The band of the Si-H stretch of SiH bonded to three Si (3 modes per cell) at the reacting site after the step N-H* + HfCl4 → N-HfCl3* + HCl on Si(100)-(2×1) with coadsorbed NH₂ and H (one pair per dimer, all NH₂ along one edge of the dimer row) (cell area 1.2 nm²) was studied in PBEsol (remark: the product may have lower forms), where its intensity-weighted band center in the harmonic approximation equals 2105 1/cm.